Computed values

A free-standing 0.18 nm thick (100) film of Mo3Si (space group Pm-3n) (1 atomic layer, both faces Mo/Si-terminated, 300 K, current along the more conductive in-plane <100> axis) was studied in r²SCAN (remark: not checked against measurements; partly reconstructed from the ideal cut; magnetic here, unlike the bulk, perhaps spuriously; functionals differ widely on its moments; gapped, so only thermal carriers conduct and the value is very unsure), where its width-normalised Sharvin conductance GSh/W equals 0.0854 G₀/nm, its conductance per unit cross-section in the ballistic limit equals 0.0361 ×10¹⁵ S/m², its ballistic conductance per unit area normalised by its bulk value equals 0.0437, its σ/σ_bulk in the constant relaxation time approximation with τ = τ_bulk equals 0.0356 and its percentage of ballistic conductance from the spin channel that dominates transport equals 53 %.
An unsupported 0.73-nm-thick nanosheet with (001) faces, made of orthorhombic Si2 Zr1 (space group Cmcm, #63) (4 atomic layers, 300 K, current along [1-10]) was studied in PBEsol + non-self-consistent spin-orbit coupling on rescaled r2SCAN geometries (remark: not checked against measurements), where its ballistic-limit G/W (chemical potential shift Δμ = -0.2 eV) equals 4.42 G₀/nm, its ballistic-limit G/W (chemical potential shift Δμ = -0.1 eV) equals 4.88 G₀/nm, its ballistic-limit G/W (chemical potential shift Δμ = +0.1 eV) equals 4.42 G₀/nm and its ballistic-limit G/W (chemical potential shift Δμ = +0.2 eV) equals 3.96 G₀/nm.